Calculated properties

Task: estimate the DFT-r2SCAN result for Mn in place of Ni at the Σ = 5 (210) symmetric tilt grain boundary (tilt axis [001]) in fluorite NiSi2 (Ni-site substitution at the loosest site, GB area per solute 1.30 nm²) (remark: not checked against measurements).
Answer: solute segregation energy, referenced to a substitutional site in bulk NiSi2 (negative values favour segregation) 0.16 eV